Simulation summary

PET-OMat-S (machine-learned potential) gives a copper dopant on a palladium site (Cu_Pd) in InPd4Sr in F-43m (1 in 16) a substitution energy of 0.26 eV. PBEsol predicts that an iodine dopant on a sulfur site (I_S) in Pb7S2Se5 in C2/m (1 in 6) has a substitution energy of 0.37 eV.